Calculations on a neutral H interstitial defect in rhombohedral Ti4NbMo3C4 (R3m) (pure-element reservoirs, 24-atom supercell) with PBEsol yield a formation energy E_f of -0.9 eV. Calculations on orthorhombic Hf2NbPd15Si3 (Cmmm) with HSE06 yield a calculated band gap of 0.0 eV. Calculations on the tetragonal Ba2Fe2OSe2F2 (100) surface (I4/mmm) (4.1 Å thin film) with CHGNet 0.3.0 (machine-learned potential) yield an E_surf of 0.4 J m-2. Calculations on orthorhombic Cu2AsSe2S (Cmc2_1) with PBEsol yield an incompressibility of 57 GPa. With r2SCAN, we obtain for an As substitutional on Si (6-fold site) in monoclinic Yb3Cu4Si4 (C2/m) (substitution level 1/12) (remark: doubtful: two programs disagree under PBEsol) a density of electronic states g(E) within roughly 0.4 eV on either side of the Fermi level of 3.342 states/eV per atom. Calculations on a neutral Cu monovacancy (next to 8 Cu and 4 Pd) in tetragonal RhPdCu6 (P4/mmm) (pure-element reservoirs, 32-atom supercell) with HSE06 (remark: doubtful: it includes the strain energy of another functional's geometry) yield a formation energy E_f of 1.1 eV. Calculations on rhombohedral RhCo2NiAl4 (R-3m) with PBEsol yield a mean atomic volume of 12 Å³/atom. With r2SCAN, we obtain for orthorhombic Fe13In3 (Amm2) a ρ of 8.240 g/cm^3, an avg. NN distance rNN of 2.480 angstrom, an a of 8.439 angstrom, a lattice constant b of 5.862 angstrom, a lattice constant c of 8.722 angstrom and an avg. distance from In to its 14 NNs of 2.809 angstrom. With LDA, we obtain for rhombohedral TaNb2Ag6 (R-3m) (remark: doubtful: it includes the strain energy of another functional's geometry) a ΔE_mix vs. P6/mmm NbAg2 and P6/mmm TaAg2 of -0.036 meV/atom. Calculations on the (010) surface of Zr2TiC2 (C2/m) (9.3 Å film) with PBEsol yield a workfunction of 3.7 eV. With HSE06+D3, we obtain for an I substitutional on Se (site 1 of 3) in monoclinic ordered SiS0.5Se1.5 (Cm) (substitution level 1/24) an a of 11.93 angstrom, a lattice constant b of 5.789 angstrom, a lattice constant c of 5.781 angstrom, a doped-site bond distance d_avg, averaged over the 2 nearest neighbours of 2.677 angstrom and a ΔV_atom/V_atom of 1.293 %. With LDA, we obtain for a (100)-cut slab of KNa2VSe4 (around 11 Å in thickness, indices relative to the ordered structure's axes, outermost Se exchanged for S) an E_vac − E_CBM of 4.5 eV. Calculations on a neutral Ge monovacancy in tetragonal YNi2GeP (I4mm) (simulation box of 25 atoms) with r2SCAN yield a mean radial displacement of the defect's first coordination shell (positive outward) of -0.035 angstrom and a maximum host-atom displacement of 0.057 angstrom. With rMS-RPBEl, we obtain for the tetragonal MgGa2Al2 (100) surface (I4/mmm) (6.2 Å thin film) (remark: doubtful) a workfunction of 4.3 eV. With HSE06, we obtain for the tetragonal TiPt7 (100) surface (I4/mmm) (5.8 Å thin film) a density of electronic states g(E) within roughly 0.2 eV on either side of the Fermi level of 0.666 states/eV per atom. With HSE06, we obtain for the tetragonal Rb4IrO4 (100) surface (I4/m) (12.2 Å thin film) (remark: not the ground state) an E_vac − E_CBM of 1.0 eV.